Simulation summary

DFT-HSE06 predicts that RbNaPb<sub>2</sub>SbAs [Cm, No. 8] has a reciprocal of the direction-averaged inverse hole effective mass of 0.397 mₑ and a mixing enthalpy with respect to P3m1 RbNaPb<sub>2</sub>As<sub>2</sub> and P3m1 RbNaPb<sub>2</sub>Sb<sub>2</sub> of 7.697 meV per atom.
DFT-PBEsol gives a (0 1 0) slab of ZrPtGe [Pnma, No. 62] (slab thickness = 5.9 Å) a surface energy of 2.2 J m-2.
DFT-PBEsol gives Fe<sub>3</sub>Ga [Cmcm, No. 63] a net magnetic moment μ of 1.6 μB/atom.
DFT-PBEsol gives TiIr<sub>2</sub> [Pnma, No. 62] a formation enthalpy of -0.7 eV per atom.
SOGGA gives Sc<sub>3</sub>Ir<sub>2</sub>Ga<sub>4</sub> [C2/m, No. 12] a calculated electronic band gap of 0.0 eV.
DFT-r2SCAN gives Pt<sub>8</sub>Pd [I4/mmm, No. 139] an average volume per atom of 15 Å³ per atom.
r²SCAN+D3(BJ) gives a sheet of Hf<sub>2</sub>VTe<sub>6</sub> [C2/m, No. 12] (layer number N = 1) a net magnetic moment μ of 0.2 μB/atom.
DFT (LDA) predicts that a (10-11) slab of vanadium(III) sulfide (V<sub>2</sub>S<sub>3</sub>) [R-3c, No. 167] (slab thickness = 9.3 Å) (remark: doubtful: it includes the strain energy of another functional's geometry) has a surface energy of 1.5 J m-2.
DFT-PBEsol predicts that a (0001) film of Ti3W4 (about 13 Å thick ({111} on the underlying cubic axes), with Ta for the outermost W) has a mean nearest-neighbor separation of 2.660 Å, a thickness excluding van der Waals radii of 11.55 Å and a separation between a replacement atom and the closest atom in the rest of the thin film of 2.600 Å.
optB88-vdW gives the Si<sub>Al</sub> defect (site 1 of 6) in ordered AlAs<sub>0.5</sub>Sb<sub>0.5</sub> [Pm, No. 6] (on 1 of 12 sublattice sites) (remark: doubtful: it includes the strain energy of another functional's geometry) a ΔE<sub>sub</sub> of 1.8 eV.
r²SCAN+D3(BJ) predicts that the C<sub>N</sub> defect in AgH<sub>3</sub>NBr [P2<sub>1</sub>/m, No. 11] (on 1 of 12 sublattice sites) has a ΔE<sub>sub</sub> of 2.7 eV.
HSE12s predicts that a (1 0 0) slab of Zn<sub>4</sub>O<sub>3</sub>S [I-42m, No. 121] (slab thickness = 11.9 Å) has an IP of 5.0 eV.
DFT (LDA) gives the (110) surface of Pd3CuGa2 [P4/mmm] (4.4 Å film) a DOS near E<sub>F</sub> (about ±0.2 eV) of 0.427 states/eV per atom.
PET-OMat-S (machine-learned potential) gives Sc<sub>4</sub>Ta<sub>2</sub>B<sub>3</sub>C [P1, No. 1] a bulk modulus of 103 GPa.
DFT-HSE06 gives gold (Au) [C2/m, No. 12] a DOS near E<sub>F</sub> (about ±0.4 eV) of 0.239 states/eV per atom.
PBEsol+D3 gives ordered K0.5Rb1.5GeI4 [No. 38] (remark: doubtful: it includes the strain energy of another functional's geometry) a formation enthalpy of -1.5 eV per atom.
PET-OMat-S+D3(BJ) (machine-learned potential) predicts that the Si<sub>P</sub> defect in TiP<sub>2</sub>O<sub>6</sub>F<sub>2</sub> [P-3, No. 147] (on 1 of 6 sublattice sites) has a ΔE<sub>sub</sub> of 0.3 eV.
DFT-r2SCAN gives Ge substituting for Ga in InGaAl2O6 [R3m] (1 in 4) a ΔE<sub>sub</sub> of 2.7 eV.
DFT-PBEsol gives the P<sub>N</sub> defect (next to 3 Hf and 3 Sc) in Sc<sub>5</sub>Hf<sub>3</sub>N<sub>8</sub> [R-3m, No. 166] (on 1 of 16 sublattice sites) a DOS near E<sub>F</sub> (about ±0.4 eV) of 0.197 states/eV per atom.
DFT-PBEsol predicts that the Al<sub>Hg</sub> defect (site 1 of 2) in MgCd<sub>3</sub>Hg<sub>2</sub>S<sub>6</sub> [Cm, No. 8] (on 1 of 6 sublattice sites) has a calculated largest spacing between adjacent energy levels near the Fermi level of 0.766 eV and a calculated electronic gap between occupied and empty levels of 0.000 eV.
optB88-vdW gives the Ni<sub>Co</sub> defect in Hf<sub>3</sub>Co<sub>2</sub>Zn<sub>3</sub> [P31m, No. 157] (on 1 of 6 sublattice sites) a DOS near E<sub>F</sub> (about ±0.4 eV) of 0.672 states/eV per atom.
DFT-r2SCAN gives a (1 1 0) slab of Mg<sub>3</sub>Sc<sub>4</sub>Ru [P4/mmm, No. 123] (slab thickness = 11.4 Å) a mean nearest-neighbor separation of 2.965 Å, a film thickness (nucleus to nucleus) of 9.209 Å and a minimum nearest-neighbour distance of 2.597 Å.
DFT-PBEsol predicts that K<sub>2</sub>AuI<sub>3</sub>Br<sub>2</sub> [P-1, No. 2] (remark: doubtful: the gap is so narrow that the bands may be inverted) has a conduction-band effective mass of 0.07 mₑ.
N12 gives Ag substituting for Nb (site 3 of 3) in BaNb7O9 [P4/mmm] (7.14% Ag) a DOS near E<sub>F</sub> (about ±0.4 eV) of 0.331 states/eV per atom.